Simulation summary

Within r2SCAN meta-GGA, BeRbSb (Pnma, No. 62) is found to have a computed band gap of 1.26 eV.

ZnAu₆Mn (C2/m, No. 12) was studied in r2SCAN meta-GGA, where its crystal density equals 16.06 g/cc, its formation energy with respect to competing phases equals 19 meV per atom, its cohesive energy of the solid equals 3.33 eV/atom and its DOS(EF) equals 0.32 per eV per atom.

IrNi₂Cr (Pmmn, No. 59) was studied in r2SCAN meta-GGA, where its net magnetization equals 0.00 μB/atom.

Within r2SCAN meta-GGA, TiAl₃MgLi₅F₂₀ (Cmm2, No. 35) is found to have a net magnetization of 0.00 μB/atom.

tetraboron carbide (Cm, No. 8) was studied in HSE06 hybrid DFT, where its computed band gap equals 3.80 eV. Experiment gives B4C (icosahedral, R-3m) a band gap of 2.0 eV.

Within r²SCAN+U, dimanganese silicate (I4̄2d, No. 122) is found to have a bulk modulus of 108 GPa. Measurements on Mn2SiO4 (Pnma) find a bulk modulus of 128 GPa (298 K, isothermal).

PtMoO5 (P21/c) was studied in r²SCAN+rVV10, where its computed direct band gap equals 1.28 eV.

RuCaSiSe₅ (Pca2₁, No. 29) was studied in r2SCAN meta-GGA, where its ΔEf equals -0.88 eV/atom.

TiPdO₄ (I4₁md, No. 109) was studied in r²SCANh, where its net magnetization equals 0.00 μB/atom.

Within r²SCAN+U, by a search for non-collinear orders, iron(III) oxyfluoride (P6₃/mmc, No. 194) is found to have a total magnetization from a noncollinear calculation of 0.00 μB per formula unit.

Ga2RuO5 (P2/m) was studied in r2SCAN meta-GGA, where its maximum magnetic moment on an individual atom equals 0.80 μ_B, its saturation magnetic polarisation Js equals 0.00 T and its unsigned degree of spin polarisation at EF equals 23 %.

Within r2SCAN meta-GGA, MgB₁₂H₉ (C2/m, No. 12) is found to have a crystal density of 1.35 g/cc, a formation energy with respect to competing phases of 13 meV per atom and a cohesive energy of the solid of 4.67 eV/atom.

Within HSE06 hybrid DFT, WCrO₄ (C2/m, No. 12) is found to have a computed direct band gap of 2.01 eV, a crystal density of 7.99 g/cc and a formation energy with respect to competing phases of -26 meV per atom.

Within r2SCAN meta-GGA, SrBi2NiSe5 (Pnma) is found to have a ΔEf of -0.79 eV/atom.

Within r2SCAN meta-GGA, Sc₂Ba₂Te₅ (C2/m, No. 12) is found to have a crystal density of 5.06 g/cc, a formation energy with respect to competing phases of 71 meV per atom and a cohesive energy of the solid of 4.30 eV/atom.

Si₃As₂S₃ (C2, No. 5) was studied in r²SCAN+rVV10, where its ΔEf equals -0.42 eV/atom.

Within r2SCAN meta-GGA, cobalt diphosphide (P2₁2₁2, No. 18) is found to have a net magnetization of 0.00 μB/atom.

Within r2SCAN meta-GGA, Ni₃EuSm₄C (Pmmn, No. 59) is found to have a ΔEf of -0.25 eV/atom.

Al₂Au₅SrAs (Pmma, No. 51) was studied in DFT (PBEsol), where its crystal density equals 11.52 g/cc and its DOS(EF) equals 0.28 per eV per atom.

Within r2SCAN meta-GGA, antiperovskite ZnMn₃N (Pm3̄m, No. 221) is found to have a maximum magnetic moment on an individual atom of 3.02 μ_B, a saturation magnetic polarisation Js of 0.00 T, an unsigned degree of spin polarisation at EF of 0.00 % and a FM stabilisation energy against the most favourable competing order of -23 meV per magnetic atom. Experiment gives ZnMn3N (Pm-3m) an ordered moment of 1 μB (cubic, for Mn, 4.2 K, Mn II site).

Ti₈Fe₂O₁₉ (P1̄, No. 2) was studied in r²SCAN+U, where its stabilisation energy of spiral magnetic order with respect to the lowest-energy collinear order equals 0.0 meV per magnetic atom, its fraction of the spin-twist energy cost canceled by competing exchange interactions equals 10 %, its angle away from parallel or antiparallel alignment for the spiral's nearest rotating spins equals 0.00 ° and its spin-spiral rotation angle per unit length equals 0 ° per nm.

Within r2SCAN meta-GGA, GaMoB (Cmmm, No. 65) is found to have a net magnetization of 0.00 μB/atom.

Within r2SCAN meta-GGA, GaWSi (P4/nmm, No. 129) is found to have a ΔEf of -0.06 eV/atom.

Within r2SCAN meta-GGA, CdGa6GeAs8 (P-42m) is found to have a ΔEf of -0.36 eV/atom.